DFT results

According to r2SCAN, MoHfN2 in P-6m2 has a DOS within ~0.4 eV of EF of 0.259 states/eV per atom.